compound  symmetry  functional  result
ordered NbGa<sub>0.5</sub>Al<sub>1.5</sub>  R-3m, no. 166  DFT-PBEsol  DOS near E<sub>F</sub> (about ±0.2 eV) 0.568 states/eV per atom
MgPdRhY  F-43m, no. 216  SG4  calculated VBM–CBM gap 0.00 eV